Computed values

Er₄Ir₇Ge₆ (erbium iridium germanide) (space group Im-3m, no. 229), (211) surface plane by r²SCAN → specific surface energy 1.85 J m-2